Crystal; Space group; System; Method; Ionization potential [eV]
Cu₂MgSiSeS₃(11-2) surface; Cm; terminated by Cu over S, from the bulk band edges; DFT-r2SCAN; 5.18